DFT results

At the r2SCAN level, TiPdGe (#216) shows an E_f of -0.67 eV/atom.
At the PBE level, AgV3O7 (#5) shows an E_f of -2.05 eV/atom.
Experimentally, PdF2 (phase not stated) has a formation enthalpy of -468.6 kJ/mol (298.15 K). According to r2SCAN, PdF2 (#229) has an E_f of -1.27 eV/atom.
According to r2SCAN+rVV10, Cs2CrI4 (#123) has an E_f of -1.24 eV/atom.
At the PBE level, CeNiSn (#62) shows an E_f of -0.59 eV/atom.
According to r2SCAN, CuMn4Ge3O12 (#1) has an E_f of -1.79 eV/atom.
At the r2SCAN+rVV10 level, CdZn2InTe4 (#160) shows an E_f of -0.46 eV/atom.
At the r2SCAN+U level, SrV2O5 (Pmmn) shows an E_f of -2.81 eV/atom.
At the r2SCAN level, Li10B2N5 (#71) shows an E_f of -0.71 eV/atom.
At the PBE level, LiYTe2 (#225) shows an E_f of -1.02 eV/atom.
At the r2SCAN level, Zr3NbO8 (#121) shows an E_f of -3.44 eV/atom.
According to LDA, Ir2BeSi (Fm-3m) has an E_f of -0.69 eV/atom.
At the HSE06 level, LuCd2NbO6 (#14) shows an E_f of -2.32 eV/atom.
At the r2SCAN+D4 level, C8H20NCl5 (P-42m) shows an E_f of -0.23 eV/atom.
At the r2SCAN+U level, CrIr2O6 (P42/mnm) shows an E_f of -1.42 eV/atom.
At the r2SCAN+U level, Li4AlSbO6 (C2) shows an E_f of -2.42 eV/atom.
According to r2SCAN+rVV10, CsNp2Se6 (#12) has an E_f of -1.40 eV/atom.
According to r2SCAN+U, LaYNiO4 (#36) has an E_f of -3.02 eV/atom.
According to PBE, Sc2Ni3As (#194) has an E_f of -0.70 eV/atom.
At the PBEsol level, Fe2BeB2 (#127) shows an E_f of -0.47 eV/atom.
According to r2SCAN+rVV10, elpasolite Cs2KScCl6 has an E_f of -2.48 eV/atom.
At the r2SCAN level, CaO3(BrO3) (#9) shows an E_f of -0.68 eV/atom.
According to r2SCAN, Ca3FeRhO6 (R-3c) has an E_f of -2.38 eV/atom.
At the r2SCAN level, KCr(SeO4)2 (#12) shows an E_f of -1.31 eV/atom.